First-principles data

Compound	Space group	Theory	Small-sphere absorption in water over the 400–700 nm range [μm²/μm³]	Small-sphere absorption in water over the 700–1350 nm range [μm²/μm³]
Sc5P4S	No. 87	DFT (r2SCAN)	12	6.7
NiCu2Sn4	No. 12	DFT (r2SCAN)	11	3.1